Compound  Space group  Method  States at the Fermi level [per eV per atom]
trigonal SrCaZn2In2  No. 164  r2SCAN meta-GGA  0.29
tetragonal LaSbTe  No. 139  r2SCAN+rVV10  0.20
Sc2MgS  R-3m  r2SCAN meta-GGA  0.70
tetragonal Mg2TiRh4Ga  No. 123  r2SCAN meta-GGA  0.23
tetragonal LaCrRuP2  No. 119  r2SCAN meta-GGA  0.35
orthorhombic PdCu5  No. 38  r2SCAN meta-GGA  0.31
rhombohedral Gd2Fe17N3  No. 166  r2SCAN meta-GGA  0.40
monoclinic Ta3Nb8  No. 12  r2SCAN meta-GGA  1.35
monoclinic La6Ru2Ag  No. 12  r2SCAN meta-GGA  0.72
Hf3Mn2In3  P-62m  r2SCAN meta-GGA  0.53
orthorhombic Sc3Zr  No. 44  r2SCAN meta-GGA  1.09
CaLaMn2O6  P21/m  r2SCAN+U  0.13
orthorhombic CaLa2Bi3  No. 71  r2SCAN+rVV10  0.73
tetragonal Zr3TaFe4  No. 123  r2SCAN meta-GGA  0.49
cubic AgMn4S8  No. 216  r2SCAN meta-GGA  0.33
tetragonal YPt2GaAl  No. 119  r2SCAN meta-GGA  0.51
NiPt2Zn  Cmmm  r2SCAN meta-GGA  0.56
tetragonal Sc4CoIn3  No. 123  r2SCAN meta-GGA  0.39
cubic SrIrAs  No. 198  r2SCAN meta-GGA  0.21
Y3RuBr3  P21/m  r2SCAN+rVV10  0.28
tetragonal CrCo2Zn  No. 123  r2SCAN meta-GGA  0.55
trigonal Mg3PdCu2  No. 164  r2SCAN meta-GGA  0.33
BaRhCu2  R3m  r2SCAN meta-GGA  0.45
PdSnSe  Pca21  r2SCAN meta-GGA  0.049
tetragonal LaNi2Ge3  No. 139  r2SCAN meta-GGA  0.51
Ni3Zn2As  R-3m  r2SCAN meta-GGA  0.60
monoclinic CaAg3In2  No. 12  r2SCAN meta-GGA  0.35
tetragonal BaLaMn2O6  No. 123  r2SCAN+U  0.094
tetragonal CaNiAlSi2  No. 119  r2SCAN meta-GGA  0.24
La2RhZn3Ga4  P-4m2  r2SCAN meta-GGA  0.54
rhombohedral MgTi4Se8  No. 166  r2SCAN meta-GGA  0.47
monoclinic La2Y3ScTe6  No. 12  r2SCAN+rVV10  0.65